Simulation summary

La4PdPt3P2As2O4 in Fmm2
functional: DFT-HSE06
remark: doubtful: it includes the strain energy of another functional's geometry
alloy formation enthalpy from the P4mm parent compounds La2Pd2PAsO2 and La2Pt2PAsO2: -9.525 meV per atom